DFT results

r²SCAN run on Cr2RhTe4 (space group Fdd2) finished: site moments (Cr) = 3.39 μB, site moments (Rh) = 0.27 μB
r²SCAN run on tetragonal Hf5VFe4 (space group P4/mmm) finished: plasma frequency = 2.91 eV, rms Fermi velocity = 4.01 ×10⁵ m/s, resistivity times mean free path = 25.4 ×10⁻¹⁶ Ω m², lowest plasma frequency = 1.55 eV, highest plasma frequency = 3.39 eV, resistivity times mean free path along best axis = 19.1 ×10⁻¹⁶ Ω m²
r²SCAN run on monoclinic Zr2PtSi2 (space group C2/m) finished: elastic constant (C11) = 264 GPa, elastic constant (C12) = 158 GPa, elastic constant (C13) = 131 GPa, elastic constant (C22) = 244 GPa, elastic constant (C23) = 108 GPa, elastic constant (C33) = 244 GPa
r²SCAN run on tetragonal Ni6SbTe2 (space group I4mm) finished: absorption of a small sphere in water (400 to 700 nm) = 24 μm²/μm³, absorption of a small sphere in water (700 to 1350 nm) = 5.4 μm²/μm³
r²SCAN run on orthorhombic MoCrAs2 (space group Imm2) finished: states at the Fermi level per eV per atom of its element (Mo 4d) = 0.68, states at the Fermi level per eV per atom of its element (Cr 3d) = 0.36, states at the Fermi level per eV per atom of its element (As 4s) = 0.013, states at the Fermi level per eV per atom of its element (As 4p) = 0.094
r²SCAN run on orthorhombic Pd4SnSb3 (space group Imm2) finished: formation energy = -0.45 eV/atom
r2SCAN+rVV10 run on SiBiP (space group Cc) finished: unscreened plasma energy of free electrons = 5.09 eV, least unscreened plasma energy over polarisations = 0.35 eV, lowest plasmon = 16.43 eV, sunlight absorbed by an opaque piece = 51 %, daylight through a 10 nm film = 47 %, width of hyperbolic range = 1.33 eV
r²SCAN run on Ni4GeSi (space group Pnma) finished: mean Bader basin volume (Ni) = 11.3 Å³, mean Bader basin volume (Ge) = 13.5 Å³, mean Bader basin volume (Si) = 10.1 Å³
r²SCAN run on tetragonal Sr2Ti2As2OF2 (space group I4/mmm) finished: electron effective mass = 0.93 m_e
r²SCAN run on tetragonal NbVMoRu (space group P4mm) finished: unscreened plasma energy of free electrons = 4.28 eV, least unscreened plasma energy over polarisations = 3.95 eV, lowest plasmon = 11.07 eV, plasmonic quality −ε1/ε2 at 633 nm = 0.06, sunlight absorbed by an opaque piece = 34 %, daylight through a 10 nm film = 12 %
r²SCAN run on orthorhombic MgVB3 (space group Cmcm) finished: calculated band gap = 0.00 eV
r²SCAN run on tetragonal MgTiCo2 (space group P4/mmm) finished: resistivity times mean free path along worst axis = 49.8 ×10⁻¹⁶ Ω m²
r²SCAN run on BaCuSi3 (space group I4mm) finished: bulk modulus = 71 GPa
r²SCAN run on monoclinic RhTi2Te4 (space group C2/m) finished: mean Bader charge (Rh) = -0.15 e, mean Bader charge (Ti) = 1.39 e, mean Bader charge (Te) = -0.66 e
r²SCAN run on tetragonal PrAu2Al2 (space group P4/nmm) finished: unscreened plasma energy of free electrons = 5.20 eV, least unscreened plasma energy over polarisations = 4.24 eV, lowest plasmon = 12.44 eV, plasmonic quality −ε1/ε2 at 633 nm = 0.39, sunlight absorbed by an opaque piece = 39 %, daylight through a 10 nm film = 39 %
r²SCAN run on monoclinic Cd4SiS6 (space group Cc) finished: electron mass (along b) = 0.24 m_e, electron mass (across that direction) = 0.23 m_e